DFT results

## La4LuSc3O12 (P-1)
PET-MAD-S 1.6+D3(BJ) (machine-learned potential) results
volume: 13.4 Å³ per atom

## VTaSe5 (Pm, monoclinic)
PBE+D3(BJ) results
volume: 25.4 Å³ per atom